Calculated properties

Within MACE-MPA-0 (machine-learned potential), intermetallic Co3Ni4Cu3 [P3m1, trigonal] (ε_biax = +2% in the (0001) plane) is found to have an E_strain of 9.843 meV atom⁻¹ and a direction-averaged in-plane stress σip (positive for tension) of 6.683 GPa.

Te2V2O9 [Fdd2, orthorhombic] (+2% biaxial (001) strain at constant perpendicular cell length) was studied in PET-MAD-S 1.6 (machine-learned potential), where its E_strain equals 2.685 meV atom⁻¹ and its direction-averaged in-plane stress σip (positive for tension) equals 1.508 GPa.

Within EAM (force field), CoCu3Al3 [R3m] (+1.2% biaxial strain in the (0001) plane) (remark: doubtful: it relaxed to a cell whose proportions differ from the given one's by over 8%) is found to have an E_strain of 1.943 meV atom⁻¹ and a direction-averaged in-plane stress σip (positive for tension) of 1.857 GPa.

InAlSb2 [P3m1] (+0.5% biaxial strain in the (0001) plane) was studied in RPBE, where its E_strain equals 0.478 meV atom⁻¹ and its direction-averaged in-plane stress σip (positive for tension) equals 0.431 GPa.

1T-PtS2 [P-3m1] (-3.6% biaxial strain in the (0001) plane, other dimensions held) was studied in GFN1-xTB (tight binding), where its E_strain equals 34.73 meV atom⁻¹ and its direction-averaged in-plane stress σip (positive for tension) equals -10.72 GPa.

Within PET-MAD-S 1.6 (machine-learned potential), MgZnSe2 [P-4m2] (-0.5% biaxial strain in the (100) plane) is found to have an E_strain of 0.395 meV atom⁻¹ and a direction-averaged in-plane stress σip (positive for tension) of -0.512 GPa.

CdZnSSe [Cm] (-3% biaxial strain in the (010) plane) was studied in Stillinger-Weber (force field), where its E_strain equals 17.89 meV atom⁻¹ and its direction-averaged in-plane stress σip (positive for tension) equals -4.096 GPa.

Within PET-OMat-S (machine-learned potential), Ru3Co [P-6m2] (+2% biaxial strain in the (0001) plane, other dimensions held) is found to have an E_strain of 18.39 meV atom⁻¹ and a direction-averaged in-plane stress σip (positive for tension) of 10.78 GPa.

Ti3MoN2 (titanium molybdenum nitride) [Imm2, orthorhombic] (-3% biaxial (100) strain at constant perpendicular cell length) was studied in GGA-PBEsol, where its E_strain equals 31.54 meV atom⁻¹ and its direction-averaged in-plane stress σip (positive for tension) equals -14.66 GPa.

Cs2HgO2 (cesium mercury oxide) [I4/mmm, tetragonal] (ε_biax = -2% in the (001) plane) was studied in GGA-PBEsol, where its E_strain equals 2.323 meV atom⁻¹ and its direction-averaged in-plane stress σip (positive for tension) equals -0.661 GPa.

Within SevenNet-l3i5 (machine-learned potential), Ag9InSnSb (silver indium tin antimonide) [P4mm, tetragonal] ([110] axis strained uniaxially by +0.8%) is found to have an E_strain of 0.110 meV atom⁻¹ and a σ_uniaxial (tensile > 0) of 0.222 GPa.

intermetallic W2Ag [Fmmm, orthorhombic] ([100] axis strained uniaxially by -0.75%) was studied in PET-OMAD-S (machine-learned potential), where its E_strain equals 0.517 meV atom⁻¹ and its σ_uniaxial (tensile > 0) equals -1.382 GPa.

Within MEAM (force field), B2 AlPd ([110] axis strained uniaxially by +0.8%) is found to have an E_strain of 0.315 meV atom⁻¹ and a σ_uniaxial (tensile > 0) of 0.960 GPa.

Within GGA-PBE, 4H-ZnS [P6_3mc, hexagonal] (ε_biax = -0.75% in the (0001) plane) is found to have an E_strain of 1.322 meV atom⁻¹ and a direction-averaged in-plane stress σip (positive for tension) of -1.129 GPa.

Hf3S2Se3Te [P3m1, trigonal] (ε_biax = +2.4% in the (0001) plane) was studied in r²SCAN+D3(BJ), where its E_strain equals 12.07 meV atom⁻¹ and its direction-averaged in-plane stress σip (positive for tension) equals 3.161 GPa.

Co4Pt2TiNiAl8 [Imm2, orthorhombic] (ε_biax = +1% in the (001) plane) was studied in PET-MAD-S 1.6 (machine-learned potential), where its E_strain equals 2.173 meV atom⁻¹ and its direction-averaged in-plane stress σip (positive for tension) equals 2.628 GPa.

Within PET-OMAD-S (machine-learned potential), monoclinic ZrO2 [P21/c] (+1.5% biaxial strain in the (001) plane) is found to have an E_strain of 6.099 meV atom⁻¹ and a direction-averaged in-plane stress σip (positive for tension) of 5.568 GPa.

ordered Zn0.5Cd0.5WO4 [P2, monoclinic] ([100] axis strained uniaxially by +1.6%) was studied in r²SCAN, where its E_strain equals 1.254 meV atom⁻¹ and its σ_uniaxial (tensile > 0) equals 2.188 GPa.

Within MACE-MPA-0+D3(BJ) (machine-learned potential), ordered Sn0.25Ge0.25Si0.5O2 [Cmm2, orthorhombic] ([100] axis strained uniaxially by +3.6%) is found to have an E_strain of 15.33 meV atom⁻¹ and a σ_uniaxial (tensile > 0) of 13.99 GPa.

Within PET-MAD-S 1.6 (machine-learned potential), AgCuS (silver copper sulfide) [P4/nmm, tetragonal] (ε_biax = +1.2% in the (100) plane) is found to have an E_strain of 1.521 meV atom⁻¹ and a direction-averaged in-plane stress σip (positive for tension) of 1.246 GPa.

Nd2CuO4 [I4/mmm] (+3% uniaxial strain along [100]) was studied in PET-OMat-S (machine-learned potential), where its E_strain equals 5.400 meV atom⁻¹ and its σ_uniaxial (tensile > 0) equals 4.234 GPa.

Within GGA-PBE, ordered Ba0.5Sr0.5HfO3 [Pmm2, orthorhombic] ([001] axis strained uniaxially by +3.6%) (remark: doubtful) is found to have an E_strain of 11.51 meV atom⁻¹.

ordered Ge0.75Si0.25 [R-3m, rhombohedral] (applied [11-20]–[1-100] shear of +4.5%) was studied in Tersoff (force field), where its E_strain equals 8.304 meV atom⁻¹ and its τ_shear equals 2.677 GPa.

Within MACE-MPA-0 (machine-learned potential), InGa2N3 (indium gallium nitride) [P3m1, trigonal] (+2.4% [1-100] uniaxial strain, lateral dimensions fixed) is found to have an E_strain of 5.340 meV atom⁻¹ and a σ_uniaxial (tensile > 0) of 5.311 GPa.

Within PET-OMat-S (machine-learned potential), ZrTiSi4 [F222] (+0.8% uniaxial strain along [010]) is found to have an E_strain of 0.590 meV atom⁻¹ and a σ_uniaxial (tensile > 0) of 1.576 GPa.

Within CHGNet 0.3.0 (machine-learned potential), intermetallic IrCoAl2 [P4/mmm, tetragonal] ([001] axis strained uniaxially by +1.2%) is found to have an E_strain of 0.175 meV atom⁻¹ and a σ_uniaxial (tensile > 0) of 0.492 GPa.

B1 LiCl (ε_biax = +3% in the (111) plane) was studied in SevenNet-0 (machine-learned potential), where its E_strain equals 7.216 meV atom⁻¹ and its direction-averaged in-plane stress σip (positive for tension) equals 2.124 GPa.

Within GFN1-xTB (tight binding), a sheet of MoSe2 (+1.2% uniaxial strain in its plane, at right angles to a shortest lattice vector) is found to have an E_strain of 1.060 meV atom⁻¹ and a 2D uniaxial stress σ (positive in tension) of 0.851 N/m.

CrN (chromium nitride) [I4/mmm, tetragonal] (applied [100]–[001] shear of +3.6%) was studied in PET-OMat-S (machine-learned potential), where its E_strain equals 3.621 meV atom⁻¹ and its τ_shear equals 3.590 GPa.

ZrNbP (zirconium niobium phosphide) [Pnma, orthorhombic] (+2.4% biaxial (001) strain at constant perpendicular cell length) was studied in PET-MAD-S 1.6 (machine-learned potential), where its E_strain equals 20.99 meV atom⁻¹ and its direction-averaged in-plane stress σip (positive for tension) equals 7.854 GPa.

ordered ScGa0.5Al0.5 [Cmmm, orthorhombic] (+2.4% biaxial (100) strain at constant perpendicular cell length) was studied in PET-OMAD-S (machine-learned potential), where its E_strain equals 11.30 meV atom⁻¹ and its direction-averaged in-plane stress σip (positive for tension) equals 3.868 GPa.

Within GGA-PBEsol, CaH12O6Br2 [P321] (-1% uniaxial strain along [0001]) is found to have an E_strain of 0.202 meV atom⁻¹ and a σ_uniaxial (tensile > 0) of -0.297 GPa.